* amorphous SiO2 with 4.1 OH per nm², reaction O-H* + HfCp(NMe2)3 → O-Hf(C5H5)(NMe2)2* + HNMe2 (HfCp(NMe2)3 = (cyclopentadienyl)tris(dimethylamido)hafnium) at a full inhibitor layer of CF3COOH (bound by CF3COOH + OH* → C2O2F3* + H2O; 3.4 per nm²), less one molecule per cell,, 1.45 nm² cell: r²SCAN+rVV10 (remark: not checked against measurements; one patch of a glass that a learned potential made; the slab has a lower form) transition-state energy (relative to the separated reactants) -0.83 eV, shift of the transition-state energy by the inhibitor (inhibited less uninhibited surface, each at its best site) 0.76 eV, reaction energy (from the separated reactants to the adsorbed products) -1.28 eV, reaction energy (from the separated reactants to the separated products) -0.98 eV
* bare Cu(111), reaction Ru(EtCp)(dmpd) → C14H19Ru* + H* (by C-H scission; Ru(EtCp)(dmpd) = (2,4-dimethylpentadienyl)(ethylcyclopentadienyl)ruthenium) at a full inhibitor layer of acetylacetone (enol) (bound by Hacac → C5H7O2* + ½ H2; 2.7 per nm²), less one molecule per cell,, 1.48 nm² cell, gas at 10 Pa: transition-state theory on rev-vdW-DF2//r²SCAN+rVV10 (remark: not checked against measurements; assumes that the H is carried off; the inhibitors move aside, over an unknown barrier; with estimated vibrations) log10 of the net rate per site in s⁻¹, ignoring competing reactions (150 °C) -8.6, log10 of the net rate per site in s⁻¹, ignoring competing reactions (250 °C) -7.2, log10 of the net rate per site in s⁻¹, ignoring competing reactions (350 °C) -6.1
* pristine W(110), reaction HfI4 → HfI3* + I* at a full inhibitor layer of butanethiol (bound by BuSH → C4H9S* + ½ H2; 6.1 per nm²), surface cell area 1.48 nm²: r²SCAN+rVV10 (remark: not checked against measurements; from a constrained structure, not a true saddle; the inhibitors move aside, over an unknown barrier) transition-state energy (relative to the separated reactants) 3.54 eV, activation barrier (from the adsorbed state) 3.98 eV, shift of the transition-state energy by the inhibitor (inhibited less uninhibited surface, each at its best site) 8.74 eV
* pristine Rh(111), reaction Ru(tmm)(CO)3 → C7H5O3Ru* + H* (by C-H scission; Ru(tmm)(CO)3 = tricarbonyl(trimethylenemethane)ruthenium) at a full inhibitor layer of (dimethylamino)trimethylsilane (bound by SiMe3(NMe2) → SiC5H14N* + ½ H2; 2.0 per nm²), less one molecule per cell,, surface cell area 0.99 nm²: rev-vdW-DF2//r²SCAN+rVV10 (remark: not checked against measurements; crowded by its periodic images; its electronic state is in doubt; r2SCAN+rVV10's magnetism here may be an artefact) activation barrier (from the adsorbed state) 0.46 eV
* amorphous HfO2 with 6.7 OH per nm², reaction [C6H5O3P]H* + Hf(NMe2)4 → [C6H5O3P]Hf(NMe2)3* + HNMe2 (Hf(NMe2)4 = tetrakis(dimethylamido)hafnium) at a full inhibitor layer of phenylphosphonic acid (bound by PhPO3H2 + OH* → PC6H5O3* + H* + H2O; 3.3 per nm²), less one molecule per cell,, 1.19 nm² cell: ωB97M-V//r²SCAN+rVV10 (remark: not checked against measurements; one patch of a glass that a learned potential made; the reference layer relaxed to a lower form) reaction energy (from the separated reactants to the adsorbed products) -2.46 eV, reaction energy (from the separated reactants to the separated products) -2.16 eV
* Si(100)-(2×1) with one Si–NH2 and one Si–H per dimer and all Si–NH2 sites along the same edge of the row, bis(cyclopentadienyl)ruthenium adsorbed, surface cell area 1.18 nm²: r²SCAN+rVV10 change in the cell's dipole moment on adsorption (positive if its positive end points outward) 0.33 e Å, zero-point correction to the adsorption energy 0.03 eV, harmonic entropy of adsorption (250 °C, 1 bar) -163 J/(mol K)
* bare TiN(100) slab, reaction [C4H4N]* + Mo(CO)6 → [C4H4N]Mo(CO)5* + CO at a full inhibitor layer of pyrrole (bound by pyrrole → C4H4N* + ½ H2; 3.9 per nm²), surface cell area 1.78 nm²: rev-vdW-DF2//r²SCAN+rVV10 (remark: not checked against measurements; an unconfirmed saddle) transition-state energy (relative to the separated reactants) 0.89 eV, activation barrier (from the adsorbed state) 1.22 eV
* rutile SnO2(110), hydroxylated (terminal OH: 4.7 nm⁻², bridging OH: 4.7 nm⁻²), tricarbonyl(trimethylenemethane)ruthenium adsorbed, 10 Pa gas pressure, 1.29 nm² cell: transition-state theory on r²SCAN+rVV10 (remark: not checked against measurements; sensitive to the slab's thickness) log10 of the equilibrium fractional coverage by the intact molecule, ignoring reactions (250 °C) -8.4
* clean Cu(110) vs. methylated amorphous SiO2 as a proxy for SiOCH, with Si-CH3 and OH densities of 2.8 and 1.4 nm⁻², initial uptake of bis(ethylcyclopentadienyl)ruthenium with no inhibitor, p_precursor = 10 Pa: transition-state theory on r²SCAN+rVV10 (no better than guessing on published processes) (remark: this method missed its lab check on sticking probabilities; first steps on ideal surfaces, not a film's selectivity; one patch of a glass that a learned potential made; the slab may have a lower form; this approach missed its lab check on selectivity; uptake on Cu(110) may be too high; uptake on SiOCH may be too high) log10 of the uptake rate on Cu(110) over that on SiOCH (250 °C) 18.5, log10 of the uptake rate on Cu(110) over that on SiOCH (350 °C) 15.1
* OH-terminated wz-CoO(0001), 5.7 bridge-bonded OH per nm², a model for cobalt's native oxide, reaction O-H* + Hf(NMe2)4 → O-Hf(NMe2)3* + HNMe2 (Hf(NMe2)4 = tetrakis(dimethylamido)hafnium) at a full inhibitor layer of bis(dimethylamino)dimethylsilane (bound by SiMe2(NMe2)2 + H* → SiC4H12N* + C2H7N; 2.8 per nm²), 10 Pa gas pressure, 1.40 nm² cell: transition-state theory on rev-vdW-DF2//r²SCAN+rVV10 (remark: not checked against measurements; from a constrained structure, not a true saddle; this method nearly closes the oxide's gap; with estimated vibrations) log10 of the rate constant of the reaction from the adsorbed state in s⁻¹ (250 °C) -46.1
* Ru(0001) with a (2×2) overlayer of 0.25 ML O in hcp hollow sites, MoO2Cl2 adsorbed on a full inhibitor layer of (dimethylamino)trimethylsilane (bound by SiMe3(NMe2) → SiC3H9* + C2H6N*; 1.1 per nm²), 10 Pa gas pressure, 1.76 nm² cell: transition-state theory on optB88-vdW//r²SCAN+rVV10 (remark: not checked against measurements; the inhibitors move aside, over an unknown barrier; with estimated vibrations) log10 of the equilibrium fractional coverage by the intact molecule, ignoring reactions (400 °C) -3.9
* amorphous Si3N4 with 4.3 F and 4.3 NH per nm², bis(ethylbenzene)molybdenum adsorbed, 1.16 nm² cell: HSE06-D3(BJ)//r²SCAN+rVV10 (remark: not checked against measurements; a structure isn't fully relaxed; crowded by its periodic images; one patch of a glass that a learned potential made; the slab has a lower form) molecular adsorption energy (negative if bound) -1.10 eV